DFT results

## Ca3 Ga2 Ge2(010) (space group Immm, #71), 11.1 Å thick
DFT (PBEsol) results
E_vac − E_F: 3.58 eV

## Ge1 Hf1 Mo1(100) (space group Pnma, #62), 13.9 Å thick
HSE12s results
E_vac − E_F: 3.12 eV